First-principles data

At the PBE+D4 level, the (11-20) surface of rhombohedral Sb in R-3m (13.1 Å film) shows a work function Φ of 4.40 eV. When Sb (rhombohedral, R-3m) is measured, the work function is 4.55 eV. At the PBE level, an orthorhombic Ti2CSi(100) slab in Pmn21 (6.0 Å thin film) shows a work function Φ of 3.89 eV. At the r2SCAN level, a dhcp Co(10-10) slab in P63/mmc (8.6 Å thin film) shows a work function Φ of 4.83 eV. In the lab, Co (phase not stated) shows a work function of 5 eV (typical literature value). At the r2SCAN level, a monoclinic Ta2NbTe6(010) slab in C2/m (5.4 Å thin film) shows a work function Φ of 5.24 eV. At the LDA level, the (100) surface of W2MoSi6 in C2/m (15.6 Å film) shows a work function Φ of 4.63 eV. According to PBE, the neutral carbon vacancy in a sheet of YCI (periodic cell with 24 atoms) has a work function Φ of 4.38 eV. According to WC, a monoclinic FeCo2Pt3(010) slab in C2/m (3.8 Å thin film) has a work function Φ of 4.87 eV. At the rev-vdW-DF2 level, a sheet of CuFeCl4 in C2/m (2 layers) shows a work function Φ of 6.39 eV. At the r2SCAN level, a hexagonal HfZrC2(11-20) slab in P-6m2 (10.0 Å thin film) shows a work function Φ of 3.53 eV. According to PBE+D3(BJ), a sheet of MoReS2Se2 in Cm (2 layers) (remark: doubtful) has a work function Φ of 4.50 eV. At the MS2 level, a nanosheet of monoclinic HfSnS2Se2 in P2/m (4 monolayers) shows a work function Φ of 6.11 eV. At the PBE+D3(BJ) level, the (101) surface of CuO in P42/mmc (10.1 Å film) shows a work function Φ of 5.35 eV. Experimentally, CuO (tenorite, C2/c) has a work function of 5.3 eV. According to r2SCAN, a slab model of the (001) surface of Au (thickness ≈ 12 Å, Ta substituted for the outermost Au) has a work function Φ of 5.01 eV. According to LDA, a hexagonal SrGaAl(11-20) slab in P-6m2 (4.4 Å thin film) has a work function Φ of 2.80 eV. According to PBEsol, a B31 NiSi(001) slab (5.6 Å thin film) has a work function Φ of 4.40 eV. Measurements on NiSi (Pnma) find a work function of 4.84 eV. At the PBE level, a slab model of the (001) surface of TaC (thickness ≈ 13 Å, Mo substituted for the outermost Ta) shows a work function Φ of 4.20 eV.